r2SCAN+rVV10 run on amorphous SiO2 with a surface OH density of 4.1 nm⁻², band of the O-H stretch of weakly hydrogen-bonded OH bonded to Si (3 modes per cell) at the reacting site after the step O-H* + HfCl4 → O-HfCl3* + HCl, slab model with a cell area of 1.5 nm² (remark: such values missed their lab check in r2SCAN+rVV10; one small patch, and a learned potential made the glass; the product may have lower forms) finished: intensity-weighted mean harmonic frequency = 3738 1/cm, harmonic vibrational frequency upon H-to-D isotopic substitution = 2722 1/cm
RPBE at r2SCAN's lattice run on monoclinic HfO2, defect pair of interstitial oxygen and hydrogen at an interstitial site, charge +1, at a 3-fold site of O, C1 symmetry, local vibrational mode: the 2nd highest of 4, a bend or wag of H across its bond to O finished: harmonic wavenumber = 886 1/cm
RPBE at r2SCAN's lattice run on c-Si, defect pair of chlorine at an interstitial site and substitutional carbon, charge -1, Cs but nearly C3v symmetry, local vibrational mode: the highest of 3 finished: vibrational wavenumber in the harmonic approximation using a cell with 64 sites and a single k point = 698 1/cm
r2SCAN+rVV10 run on (0001) surface of β-Si3N4 bearing 6.0 NH2 and 6.0 NH per square nanometer, band of the bend of NH bonded to two Si (mixed with the antisymmetric Si-N stretch of NH bonded to two Si; the higher in wavenumber of 2 such; one mode per cell) at the reacting site after the step N-H* + MoCl5 → N-MoCl4* + HCl, slab model with a cell area of 1.5 nm² (remark: such values missed their lab check in r2SCAN+rVV10; the product may have lower forms) finished: harmonic wavenumber = 1180 1/cm, harmonic vibrational frequency upon H-to-D isotopic substitution = 1050 1/cm
PBEsol at r2SCAN's lattice run on 4H-SiC, defect pair of hydrogen at an interstitial site and oxygen incorporated on the carbon sublattice, 4H polytype, charge -1, C1 symmetry, local vibrational mode: the highest of 4 finished: harmonic wavenumber = 1801 1/cm
DFT-r2SCAN run on alpha-Al2O3, defect pair of hydrogen at an interstitial site and zinc incorporated on the aluminum sublattice, charge 0, C1 symmetry, local vibrational mode: the 2nd highest of 3, a bend or wag of H across its bond to O finished: harmonic wavenumber = 1288 1/cm, harmonic frequency with the defect's H replaced by D = 936 1/cm